Simulation summary

crystal & symmetry & system & theory & remark & result \\
\hline
(100) HfVO$_4$ surface & P$\bar{4}$2$_1$m, tetragonal & 4.7 Å film & DFT (PBEsol) & - & density of states within about 0.2 eV of the Fermi level 0.474 states/eV per atom; largest spin moment on one atom 0.694 μB \\
HfZr$_2$CN$_2$ & Imm2, orthorhombic & - & DFT (PBE) & - & density of states within about 0.2 eV of the Fermi level 0.286 states/eV per atom \\
LiMg2 & R32 & - & DFT (PBE) & - & density of states within about 0.2 eV of the Fermi level 0.448 states/eV per atom \\
(100) MnP-type PdSi surface & Pnma, orthorhombic & 11.1 Å film & DFT (PBEsol) & - & density of states within about 0.2 eV of the Fermi level 0.367 states/eV per atom \\
GaSb & P4/mmm & (110) surface, 11.6 Å film & WC & - & density of states within about 0.2 eV of the Fermi level 0.457 states/eV per atom \\
(0001) hcp Ag surface & P6$_3$/mmc, hexagonal & 9.6 Å film & DFT (PBEsol) & - & density of states within about 0.2 eV of the Fermi level 0.310 states/eV per atom \\
rutile-type RuO$_2$ & - & - & DFT (PBE) & - & density of states within about 0.2 eV of the Fermi level 0.552 states/eV per atom \\
(001) face-centered cubic Zr surface & - & 11.3 Å film & DFT (PBE) & - & density of states within about 0.2 eV of the Fermi level 1.839 states/eV per atom \\
(001) Ru$_2$Pt surface & Immm, orthorhombic & 12.4 Å film & DFT (PBE) & - & density of states within about 0.2 eV of the Fermi level 1.464 states/eV per atom \\
SrHfRu4Si4 & C2/m & - & optB88-vdW & - & density of states within about 0.2 eV of the Fermi level 0.472 states/eV per atom \\
Ti2CO & R-3m & - & DFT (PBEsol) & - & density of states within about 0.2 eV of the Fermi level 0.411 states/eV per atom \\
(001) tetragonal MoO$_2$ surface & - & 8.0 Å film & DFT (PBEsol) & - & density of states within about 0.2 eV of the Fermi level 0.552 states/eV per atom \\
(010) CoAgAs$_4$ surface & P2$_1$/c, monoclinic & 12.0 Å film & DFT (PBEsol) & - & density of states within about 0.2 eV of the Fermi level 0.379 states/eV per atom \\
(0001) Bi-I surface & - & 11.6 Å film & DFT (PBEsol) & - & density of states within about 0.2 eV of the Fermi level 0.180 states/eV per atom \\
VSnS4 & P2/m & - & PBE+D3(BJ) & - & density of states within about 0.2 eV of the Fermi level 0.446 states/eV per atom; spin polarisation near the Fermi level 58.80 %; largest spin moment on one atom 0.798 μB \\
Mn3Ir & - & (0001) film, about 8 Å thick, with Al for the outermost Mn & r2SCAN meta-GGA & - & density of states within about 0.2 eV of the Fermi level 0.890 states/eV per atom \\
(110) L10 IrV surface & P4/mmm, tetragonal & 7.7 Å film & r2SCAN meta-GGA & - & density of states within about 0.2 eV of the Fermi level 1.263 states/eV per atom \\
(100) CaBGeP surface & P4/nmm, tetragonal & 10.0 Å film & MS2 & doubtful & density of states within about 0.2 eV of the Fermi level 0.223 states/eV per atom \\
SnMoS$_4$ & Cm, monoclinic & - & DFT-LDA & - & density of states within about 0.2 eV of the Fermi level 0.346 states/eV per atom \\
PdNiSi$_2$ & P2$_1$, monoclinic & - & DFT (PBEsol) & - & density of states within about 0.2 eV of the Fermi level 0.295 states/eV per atom \\
Ru & - & (10-10) film, about 7 Å thick, with Pt for the outermost Ru & DFT (PBE) & doubtful & density of states within about 0.2 eV of the Fermi level 1.209 states/eV per atom \\
(11$\bar{2}$0) FeCo$_5$ surface & P$\bar{6}$m2, hexagonal & 4.9 Å film & r2SCAN meta-GGA & doubtful & density of states within about 0.2 eV of the Fermi level 0.894 states/eV per atom; spin polarisation near the Fermi level -60.41 % \\
(0001) Pd$_2$In$_3$ surface & P$\bar{3}$m1, trigonal & 5.6 Å film & DFT (PBE) & - & density of states within about 0.2 eV of the Fermi level 0.513 states/eV per atom \\
(010) ordered W$_{0.5}$Mo$_{0.5}$ surface & Cmmm, orthorhombic & 6.7 Å film & vdW-DF & doubtful & density of states within about 0.2 eV of the Fermi level 0.922 states/eV per atom \\